Computed values

Ti in P63/mmc, Ir migration by the vacancy mechanism, on Ti's site, paired with a vacancy of Ti by PBEsol on r2SCAN geometries (remark: the same calculation in r2SCAN missed its lab check on differences between solutes; a lower path may be missing) => diffusion activation energy at the equilibrium vacancy concentration 2.85 eV, diffusion activation energy at constant vacancy concentration 0.64 eV
AlN with 8.33% cation-site Y doping in the layered-hexagonal (h-BN-type) phase, layers held planar, lattice-matched in plane to wurtzite (0001), biaxially strained by +3%, one SQS supercell (Al₄₄Y₄N₄₈) by HSE06 on r2SCAN+rVV10 geometries (remark: this method missed its lab check) => theoretical band gap Eg (counting any defect levels) 3.9 eV